Crystal; System; Method; Remark; Result
polar o-Hf0.5Zr0.5O2 with 12.5% of the cations replaced by C; stress-free, one quasi-random Hf14Zr14C4O64 cell, single domain, axis 1 the long one and 3 along the polarization as counted from fluorite; DFT (PBEsol); "not checked against measurements; uncertain, as one strain is very soft"; "d31 19.1 pm/V; d32 -10.8 pm/V; d15 -1.0 pm/V; d24 40.7 pm/V"
Pca2_1 ZrO2:(Y,Si) with 6.25% Y and 3.12% Si on the cation sublattice and 1.56% charge-compensating V_O on the O sublattice; stress-free, one quasi-random Zr29Y2SiO63 cell, single domain, axis 1 the long one and 3 along the polarization as counted from fluorite; DFT (PBEsol); not checked against measurements; "d31 0.6 pm/V; d32 -3.0 pm/V; d15 2.8 pm/V; d24 14.8 pm/V"
Pca2_1 ZrO2:(Ga,Sc) with 6.25% Ga and 6.25% Sc on the cation sublattice and 3.12% charge-compensating V_O on the O sublattice; stress-free, one quasi-random Zr28Ga2Sc2O62 cell, single domain, axis 1 the long one and 3 along the polarization as counted from fluorite; r²SCAN+rVV10; "not checked against measurements; the polar phase is strongly distorted; uncertain, as one strain is very soft"; "d31 -0.4 pm/V; d32 -7.0 pm/V; d15 -2.3 pm/V; d24 16.1 pm/V"
Pca2_1 ZrO2:(Gd,Ga) with 6.25% Gd and 6.25% Ga on the cation sublattice and 3.12% charge-compensating V_O on the O sublattice; stress-free, one quasi-random Zr28Gd2Ga2O62 cell, single domain, axis 1 the long one and 3 along the polarization as counted from fluorite; DFT (PBEsol); "not checked against measurements; uncertain, as one strain is very soft"; "d31 6.2 pm/V; d32 -7.8 pm/V; d15 7.2 pm/V; d24 16.8 pm/V"
polar orthorhombic (Pca21) ZrO2 with Sc on 18.8% of the cation sites and compensating vacancies on 4.69% of the O sites; stress-free, one quasi-random Zr26Sc6O61 cell, single domain, axis 1 the long one and 3 along the polarization as counted from fluorite; HSE06 hybrid DFT; "not checked against measurements; the polar phase is strongly distorted; a more distorted form of the stress-free polar phase is lower"; "d31 15.5 pm/V; d32 -6.1 pm/V; d15 13.8 pm/V; d24 44.9 pm/V"
wurtzite AlN with Mg on 33.3% of the cation sites and Ta on 16.7% of the cation sites; stress-free, one quasi-random Al24Mg16Ta8N48 cell, single domain; DFT (PBEsol); "the same calculation in r2SCAN+rVV10 missed its lab check; uncertain, as one strain is very soft"; "d31 -23.3 pm/V; d15 -2.2 pm/V"